DFT results

1. MoTe2, sheet: LDA (VWN) calculated bandgap 1.1 eV
2. Mn$_{2}$Cd$_{2}$AsPI$_{2}$ (P3m1), 1 + 1 superlattice: MACE-MPA-0 (machine-learned potential) heat of formation -0.1 eV atom⁻¹
3. BaSrPt2As2 (P-3m1), 1 + 1 superlattice: PET-OMAD-S (machine-learned potential) heat of formation -1.0 eV atom⁻¹
4. BiSbSe2Te, sheet, two layers, turned 180°, Se over Se: PBE+D3(BJ) interlayer binding energy of the bilayer 0.215 J m⁻²
5. H2Cd2O2BrCl (P3m1), 1 + 1 superlattice: PBEsol heat of formation -1.1 eV atom⁻¹
6. MnBi$_{2}$Te$_{4}$, ultrathin sheet, two layers, parallel, Te over Te: r2SCAN+rVV10 VBM depth below vacuum 4.9 eV
7. elemental silver: PBEsol density 10.76 g/cc, average nearest-neighbor distance 2.866 Å, cell length a 4.054 Å, mean Ag–neighbor distance (12 nearest neighbors) 2.866 Å; vs observed: density = 10.5 g/cm³ (cubic close-packed), a = 4.08 Å
8. LaTeF (P6$_{3}$mc): r2SCAN cell volume per atom 28 Å^3/atom
9. platinum(IV) sulfide, ultrathin sheet, two layers, turned 180°, S over a deeper S: MS2 (remark: doubtful) VBM depth below vacuum 5.9 eV
10. In$_{2}$AlGaN$_{2}$As$_{2}$ (Pmm2), 1 + 1 superlattice: PBE+D3(BJ) electronic density of states near the Fermi level (within about 0.4 eV) 0.243 states/eV per atom
11. NbSTe (R3m): LDA (remark: doubtful) electronic density of states near the Fermi level (within about 0.4 eV) 0.760 states/eV per atom
12. hafnium(IV) selenide, ultrathin sheet, two layers, turned 180°, Se over a hollow: HSEsol calculated bandgap 1.2 eV
13. SrNaHg$_{2}$ (Fm$\bar{3}$m): PET-OMat-S (machine-learned potential) heat of formation -0.4 eV atom⁻¹
14. CoNiCu$_{2}$ (P3m1): r2SCAN electronic density of states near the Fermi level (within about 0.4 eV) 0.704 states/eV per atom, spin polarisation in the vicinity of the Fermi level -56.93 %, maximum atom-resolved spin moment 1.944 μ_B
15. NbPbSi$_{2}$C$_{2}$Sn$_{2}$ (Pm), 1 + 1 superlattice: SCAN heat of formation 0.3 eV atom⁻¹
16. zirconium nitride bromide, ultrathin sheet, two layers, parallel, Br over N: LDA VBM depth below vacuum 6.4 eV
17. Ta2HfNbV2C4 (Pm), 1 + 1 superlattice: PBEsol electronic density of states near the Fermi level (within about 0.4 eV) 0.335 states/eV per atom
18. In$_{2}$AlBN$_{4}$ (P3m1), 1 + 1 superlattice: vdW-DF-cx heat of formation -0.3 eV atom⁻¹
19. SiSSe, ultrathin sheet, two layers, parallel, Se over Se: PBE+D3(BJ) (remark: doubtful) electron affinity (EA) 5.4 eV
20. HfSn$_{3}$Se$_{4}$S$_{4}$ (R3m), 1 + 1 superlattice: LAK electron band mass 0.39 m₀
21. Sr2BiTaO6 (Amm2): MACE-MPA-0 (machine-learned potential) heat of formation -2.6 eV atom⁻¹
22. CoNiAsP (P3m1), 3 + 3 superlattice: r2SCAN electronic density of states near the Fermi level (within about 0.4 eV) 0.544 states/eV per atom
23. ScGaAlBP$_{4}$ (Pm), 1 + 1 superlattice: PBE density 2.991 g/cc, average nearest-neighbor distance 2.211 Å, cell length a 5.912 Å, b 3.704 Å, lattice parameter c 7.007 Å, angle β between the conventional lattice vectors a and c 90.62 deg
24. Bi$_{2}$Se$_{2}$Te, ultrathin sheet, two layers, turned 180°, Se over Te: LDA electron affinity (EA) 5.0 eV